Computed values

r2SCAN+rVV10 predicts that rhombohedral intermetallic K₄HgBi₂ (No. 166) has a nearest neighbours (Hg–Bi) of 2.74 Å and a nearest neighbours (K–Bi) of 3.54 Å.
r2SCAN+rVV10 gives cubic Fr₂TlLaI₆ (francium thallium lanthanum iodide) (No. 225) a nearest neighbours (La–I) of 3.13 Å, a nearest neighbours (Tl–I) of 3.29 Å and a nearest neighbours (Fr–I) of 4.54 Å.
r2SCAN predicts that rhombohedral Ba₂Cu₂PtO₆ (barium copper platinum oxide) (No. 166) has a nearest neighbours (Cu–O) of 1.83 Å, a nearest neighbours (Pt–O) of 2.02 Å and a nearest neighbours (Ba–O) of 2.73 Å.
r2SCAN predicts that LiYMo2O8 (I-4) has a nearest neighbours (Mo–O) of 1.78 Å, a nearest neighbours (Y–O) of 2.35 Å and a nearest neighbours (Li–O) of 2.39 Å.
r2SCAN predicts that monoclinic intermetallic MnPd₂Au₂ (No. 12) has a nearest neighbours (Mn–Pd) of 2.77 Å, a nearest neighbours (Pd–Au) of 2.79 Å and a nearest neighbours (Au–Au) of 2.81 Å.
r2SCAN+rVV10 predicts that cubic Rb₂NaEuBr₆ (rubidium sodium europium bromide) (No. 225) has a nearest neighbours (Eu–Br) of 2.81 Å, a nearest neighbours (Na–Br) of 2.81 Å and a nearest neighbours (Rb–Br) of 3.97 Å.
r2SCAN predicts that monoclinic RbFeNbS₃ (rubidium iron niobium sulfide) (No. 11) has a nearest neighbours (Fe–S) of 2.27 Å, a nearest neighbours (Nb–S) of 2.47 Å and a nearest neighbours (Rb–S) of 3.25 Å.
r2SCAN predicts that tetragonal intermetallic Zr₃AuIn₂ (No. 123) has a nearest neighbours (Zr–Au) of 2.97 Å, a nearest neighbours (In–In) of 3.14 Å and a nearest neighbours (Zr–Zr) of 3.14 Å.